Calculated properties

hexagonal Ba₂CuZnGe₂ (P6̄m2, hexagonal), using the Ba₂CuZnSn₂ cell parameters by LDA+SOC → density of states N(E) averaged over approximately E_F ± 0.2 eV 0.696 states/eV per atom
hexagonal iron germanide (P6/mmm, hexagonal) by HSE06 → density of states N(E) averaged over approximately E_F ± 0.2 eV 0.301 states/eV per atom, spin polarization ratio near the Fermi energy -6.15 %, highest spin moment of any atom 2.887 μB [experiment: ordered moment 1.7 μB (hexagonal, for Fe, neutron diffraction)]
ZrRu4Zn2Ge (P4/mmm) by PBEsol → density of states N(E) averaged over approximately E_F ± 0.2 eV 0.963 states/eV per atom, G_VRH 92.60 GPa, isotropic Young's modulus in the Voigt–Reuss–Hill (VRH) scheme 242.8 GPa, elastic tensor component C11 348.6 GPa, elastic tensor component C12 119.5 GPa, elastic tensor component C13 172.9 GPa
NiAg2 (I4/mmm) by r2SCAN+SOC (remark: doubtful: the average over energy may be far from the value at the Fermi level itself, and can even change the other way) → density of states N(E) averaged over approximately E_F ± 0.2 eV 0.688 states/eV per atom
hexagonal Mn₂Ge (P6₃/mmc, hexagonal) by HSE06 → density of states N(E) averaged over approximately E_F ± 0.2 eV 0.613 states/eV per atom, spin polarization ratio near the Fermi energy -52.82 %, highest spin moment of any atom 4.261 μB
hexagonal SiC (silicon carbide) (P6₃/mmc, hexagonal) by HSE06 → density of states N(E) averaged over approximately E_F ± 0.2 eV 0.048 states/eV per atom
orthorhombic TaW₂MoAs₄ (Pmm2, orthorhombic), using the TaW₂MoP₄ cell parameters by HISS → density of states N(E) averaged over approximately E_F ± 0.2 eV 0.361 states/eV per atom
trigonal Ga₃As₂Sb (P3m1, trigonal), using the In₃As₂Sb cell parameters by r2SCAN+D3(BJ) → density of states N(E) averaged over approximately E_F ± 0.2 eV 0.042 states/eV per atom